Computed values

Hf-doped Zn$_2$SnO$_4$ (P$_{4122}$), 6.25% Hf_Zn, 1.5×10²¹ cm⁻³, dopants neutral and periodically repeated, 6-fold coordinated by O, cell held at the undoped r2SCAN lattice, Wyckoff site symmetry 2 by r2SCAN (remark: not checked against measurements; another form is close in energy, and other methods may prefer it) -> strain along the c axis if the cell were allowed to relax 0.941 %, linear strain transverse to c on releasing the cell constraint 0.838 %, relative change in lattice parameter per unit dopant concentration 5.65 Å^3, theoretical lattice-strain component of ΔE$_g$ upon doping -0.111 eV
bixbyite indium oxide, Zn substituting for In (Zn$_{In}$), In site type: 6 × O at mean 2.19 Å, spin polarization 1 μB at q = 0 and 0 μB at q = -1, metastable minimum used for q = 0 by HSE06 (remark: the same atoms are lower as another defect) -> trap level E$_t$ − E$_v$ (0/-1) 0.81 eV, trap depth E$_c$ − E$_t$ (0/-1) 1.79 eV
GaN (gallium nitride), Mg–Mn complex (Mg$_{Ga}$–Mn$_{Ga}$), most stable geometry for each charge state by DD-r2SCAN (remark: not checked against measurements) -> trap level E$_t$ − E$_v$ (+1/0) 1.04 eV, pressure dependence of the (+1/0) level above E$_V$, d(E$_T$ − E$_V$)/dP 5 meV/GPa, rate of change with pressure of E$_C$ − E$_T$ for the (+1/0) level 33 meV/GPa
amorphous oxide with a metal composition of In:Ga:Zn = 2:1:2, Zn atom (bonded to 5 O; 3.54 Å from the defect) at an O vacancy (charge +2; the missing O was bonded to 2 In, 1 Ga and 1 Zn; nearest metals Ga at 1.6 Å, Zn at 1.9 Å, In at 2.5 Å, In at 2.7 Å and In at 3.3 Å) by r2SCAN (remark: such values missed their lab check; a learned potential made the glass; includes a lasting rearrangement of the glass) -> ⁶⁷Zn quadrupolar coupling constant C_Q -8.5 MHz, electric field gradient asymmetry parameter 0.48